Calculated properties

formula  functional  remark  result
amorphous Si62N18C14O6 at 2.230 g/cm³  r2SCAN with HSE06's shift  a learned potential made the glass; this method failed a lab check: refractive index  refractive index n at λ = 633 nm 3.010
glassy Sb-Te-Ge (37 at.% Te and 25 at.% Ge, balance Sb)  r2SCAN+rVV10  a learned potential made the glass  density (d) 5.796 g/cm³; elastic modulus 28.9 GPa; average number of nearest neighbors per atom 3.00; mean nearest-neighbour bond distance 2.773 Å; formation energy per atom (E_form) 0.0738 eV/atom
amorphous As27Si8Te40Se25  r2SCAN+rVV10  a learned potential made the glass  density (d) 4.804 g/cm³; elastic modulus 17.4 GPa; average number of nearest neighbors per atom 2.47; mean nearest-neighbour bond distance 2.542 Å; formation energy per atom (E_form) -0.0192 eV/atom
melt-quenched amorphous Fe-P-Co (25 at.% P and 5 at.% Co, balance Fe)  r2SCAN meta-GGA  a learned potential made the glass  density (d) 7.087 g/cm³; average number of nearest neighbors per atom 12.0; mean nearest-neighbour bond distance 2.544 Å; formation energy per atom (E_form) -0.161 eV/atom
glassy zinc tungsten indium tin oxide (Zn0.67W0.2In0.07Sn0.06O1.495)  r2SCAN+rVV10  a learned potential made the glass  density (d) 5.994 g/cm³; elastic modulus 74.4 GPa; mean cationic coordination number ⟨CN⟩ 4.58; mean nearest-neighbour bond distance 1.971 Å; formation energy per atom (E_form) -1.81 eV/atom
glassy S-Ge (29 at.% Ge, balance S)  a learned potential  -  mass per unit volume 2.361 g/cm³; atomic density (N) 32.44 atoms/nm³; average number of nearest neighbors per atom 2.587
glassy silicon phosphorus oxide (Si0.71P0.29O2.145)  r2SCAN meta-GGA  a learned potential made the glass  ε(0) 4.25
glassy SiZrON (34.2 at.% Si, 1.8 at.% Zr, 48 at.% O and 16 at.% N)  r2SCAN+rVV10  a learned potential made the glass  density (d) 2.578 g/cm³; elastic modulus 98.3 GPa; mean cationic coordination number ⟨CN⟩ 4.06; mean nearest-neighbour bond distance 1.683 Å; formation energy per atom (E_form) -2.42 eV/atom
glassy Se-Ga (9 at.% Ga, balance Se)  r2SCAN with HSE06's shift  a learned potential made the glass  refractive index n at λ = 1550 nm 2.642
glassy Si-K-O (cation ratio Si:K = 88:12)  r2SCAN meta-GGA  a learned potential made the glass  ε(0) 4.53
glassy Sb-Te-Si-Ge (30 at.% Te, 20 at.% Si and 13 at.% Ge, balance Sb)  r2SCAN with HSE06's shift  a learned potential made the glass; this method failed a lab check: Tauc gap, between like materials  calculated Tauc bandgap Eg 0.460 eV
glassy SiC1.917N1.25 (2.791 g/cm3)  r2SCAN+rVV10  a learned potential made the glass  elastic modulus 275 GPa; average number of nearest neighbors per atom 3.31; mean nearest-neighbour bond distance 1.629 Å; formation energy per atom (E_form) -0.195 eV/atom; P 2.1 GPa
glassy Ge-Se-As-Te (30 at.% Se, 25 at.% As and 5 at.% Te, balance Ge)  r2SCAN with HSE06's shift  a learned potential made the glass  refractive index n at λ = 1550 nm 3.856
glassy Se-Te-Ge (39 at.% Te and 20 at.% Ge, balance Se)  r2SCAN meta-GGA  a learned potential made the glass  ε(0) 13.8
glassy indium silicon tungsten oxide (In0.5Si0.3W0.2O1.95)  r2SCAN+rVV10  a learned potential made the glass  density (d) 5.523 g/cm³; elastic modulus 70.2 GPa; mean cationic coordination number ⟨CN⟩ 5.05; mean nearest-neighbour bond distance 1.965 Å; formation energy per atom (E_form) -2.25 eV/atom
amorphous Ga20Si16Ge14S50  r2SCAN+rVV10  a learned potential made the glass  density (d) 3.129 g/cm³; elastic modulus 39.9 GPa; average number of nearest neighbors per atom 3.15; mean nearest-neighbour bond distance 2.308 Å; formation energy per atom (E_form) -0.440 eV/atom
amorphous Ge7Se50Te43  r2SCAN+rVV10  a learned potential made the glass  density (d) 5.013 g/cm³; elastic modulus 17.6 GPa; average number of nearest neighbors per atom 2.26; mean nearest-neighbour bond distance 2.570 Å; formation energy per atom (E_form) 0.0400 eV/atom
amorphous Sb40As7S31Se22  r2SCAN with HSE06's shift  a learned potential made the glass  refractive index n at λ = 1550 nm 3.201
amorphous Ge23Te77  r2SCAN+rVV10  a learned potential made the glass  density (d) 5.397 g/cm³; elastic modulus 19.4 GPa; average number of nearest neighbors per atom 2.58; mean nearest-neighbour bond distance 2.701 Å; formation energy per atom (E_form) 0.0761 eV/atom
melt-quenched amorphous Ni-B-W (28 at.% B and 22 at.% W, balance Ni)  r2SCAN meta-GGA  a learned potential made the glass  density (d) 11.63 g/cm³; average number of nearest neighbors per atom 11.7; mean nearest-neighbour bond distance 2.435 Å; formation energy per atom (E_form) -0.0478 eV/atom
glassy IGZO (Zn:Ga:In = 69:25:6)  r2SCAN+rVV10  a learned potential made the glass  density (d) 5.364 g/cm³; elastic modulus 85.7 GPa; mean cationic coordination number ⟨CN⟩ 4.22; mean nearest-neighbour bond distance 1.966 Å; formation energy per atom (E_form) -1.67 eV/atom
amorphous Al40.5Sr30Si29.5 oxide  HSE06 hybrid DFT  a learned potential made the glass  calculated Eg including tail states 5.09 eV
glassy Al-B-O (cation ratio Al:B = 54:46)  r2SCAN+rVV10  a learned potential made the glass  density (d) 2.578 g/cm³; elastic modulus 93.9 GPa; mean cationic coordination number ⟨CN⟩ 3.90; mean nearest-neighbour bond distance 1.653 Å; formation energy per atom (E_form) -2.88 eV/atom
glassy tantalum bismuth niobium oxide (Ta0.5Bi0.3Nb0.2O2.2)  r2SCAN+rVV10  a learned potential made the glass  density (d) 7.348 g/cm³; elastic modulus 71.8 GPa; mean cationic coordination number ⟨CN⟩ 5.78; mean nearest-neighbour bond distance 2.081 Å; formation energy per atom (E_form) -2.61 eV/atom